Calculated properties

Au2Mn in I4/mmm, no. 139, (001) facet, 4.3 Å thick film
functional: DFT (PBEsol)
surface energy: 1.5 J m-2

GaAuLi2 in F-43m, no. 216, (110) facet, 10.9 Å thick film
functional: SevenNet-0 (machine-learned potential)
surface energy: 0.5 J m-2

WAs2 in C2/m, no. 12, (100) facet, 4.0 Å thick film
functional: r2SCAN meta-GGA
remark: doubtful: it includes the strain energy of another functional's geometry
surface energy: 1.3 J m-2

TiRbPBr2 in P-6m2, no. 187, (11-20) facet, 6.3 Å thick film
functional: r2SCAN meta-GGA
remark: doubtful: it includes the strain energy of another functional's geometry
surface energy: 0.1 J m-2